elementary step *PF → *F + *P on Rh(100)
functional: harmonic transition-state theory on optB88-vdW//rev-vdW-DF2
remark: the same calculation in rev-vdW-DF2 missed its lab check on barriers
log10(kf/s⁻¹) at 200 °C: -0.9
log10(kf/s⁻¹) at 300 °C: 1.6
log10(kf/s⁻¹) at 400 °C: 3.3
300 °C reverse rate constant per site at unit coverages, log10(k/s⁻¹): 4.5

breakup of surface-bound (CH₃)₂NNH₂ into adsorbed N(CH₃)₂ and NH₂ fragments on the (0001) face of ruthenium already carrying 2.9 CH₂CHCH₂ per square nanometer, cell cross-section 1.02 nm^2
functional: harmonic transition-state theory on rev-vdW-DF2
remark: this method missed its lab check on clean surfaces' barriers; may be too fast, as any rise to the separated fragments isn't counted
log10(kf/s⁻¹) at 200 °C: 9.2
log10(kf/s⁻¹) at 300 °C: 9.9
log10(kf/s⁻¹) at 400 °C: 10.4

reaction Ir(EtCp)(cod)* + O* → Ir(cod)* + cyclo[C(CH2CH3)(O)CHCHCHCH]* on Ir(211), cod: 1,5-cyclooctadiene
functional: harmonic transition-state theory on rev-vdW-DF2
remark: this method missed its lab check on barriers; an adsorbate's ring lies on the surface, and has nearly left its metal; the saddle is only one stage's, and another may be higher; the barrier may be far too high, as the path may not begin at the reactant's lowest pose; DFT didn't follow the whole path
log10 of the site-normalized forward rate constant in s⁻¹ at unit coverages, 200 °C: -8.0
log10 of the site-normalized forward rate constant in s⁻¹ at unit coverages, 300 °C: -4.4
log10 of the site-normalized forward rate constant in s⁻¹ at unit coverages, 400 °C: -1.8

cleavage of adsorbed CH₃OH to adsorbed CH₂OH plus adsorbed H on Mo(110) precovered to 1.1 PhMe per nm², cell cross-section 1.75 nm^2
functional: harmonic transition-state theory on r²SCAN+rVV10//rev-vdW-DF2
remark: the same calculation in rev-vdW-DF2 missed its lab check on clean surfaces' barriers
log10(kf/s⁻¹) at 200 °C: 6.0
log10(kf/s⁻¹) at 300 °C: 7.0
log10(kf/s⁻¹) at 400 °C: 7.7
300 °C reverse rate constant per site at unit coverages, log10(k/s⁻¹): 1.8